First-principles data

With PBEsol, we obtain for Cd3MnS3Se [Amm2] (+1% biaxial strain in the (001) plane) a lattice parameter along the a axis of 4.161 Å, a b of 8.305 Å, a c of 11.43 Å, a volumetric mass density of 4.769 g cm⁻³, an average nearest-neighbour interatomic distance of 2.485 Å and a shortest S–neighbor distance in the first coordination shell of 2.410 Å.

With PBEsol+DMFT, we obtain for cubic ZrCo₂In [Fm3̄m, #225] a largest paramagnetic-state d-shell local moment at long times of 0.480 μB, a largest instantaneous d-shell magnetic moment of 1.464 μB and a quasiparticle mass renormalisation of 1.977.